Simulation summary

PBEsol ΔSCF on r²SCAN+rVV10 geometries run on fluorinated monoclinic HfO2(-111), with 18.3 F per nm², surface Hf atom (bonded to 5 F and 3 O; 1.8 Å below the surface's top heavy atom; one of 3 alike) (remark: its lab check passed, but had no case like this; the surface is metastable, as it has a lower form; its calibration, in a metal, may not carry over; less sure for a transition metal in a compound) finished: core-level Hf 4f7/2 binding energy (from the vacuum level, calibrated to one measured line) = 24.06 eV
PBEsol ΔSCF on r²SCAN+rVV10 geometries run on α-cristobalite SiO2(101) with 4.9 Q³ silanols/nm², Hf atom (in Br2H2HfN; bonded to N and 2 Br, and to 2 O of the surface) of the adsorbed product of the step O-HfBr3* + NH3 → O-HfBr2(NH2)* + HBr (earlier: HfBr4 binds at O-H and loses Br as HBr), at a coverage of 0.61/nm² (remark: its lab check passed, but had no case like this; its calibration, in a metal, may not carry over; the product may have lower forms; less sure for a transition metal in a compound) finished: core-level Hf 4f7/2 binding energy (from the vacuum level of the adsorbate-free surface, calibrated to one measured line) = 22.51 eV